Computed values

| formula | space group | system | method | energy separation between the dopant's acceptor level and the closer band edge [eV] |
|---|---|---|---|---|
| rhombohedral Ba₂MgH₆ | R3̄m | Cs_{Ba} center | derived from HSE06, and from the study of a defect (r2SCAN+rVV10, against HSE06's band edges) | 1.71 |